DFT results

* M-carbon (C) (C2/m): GW (G₀W₀@PBE) theoretical bandgap energy 4.87 eV; vs measured: C (diamond, Fd-3m): band gap 5.47 eV (undoped)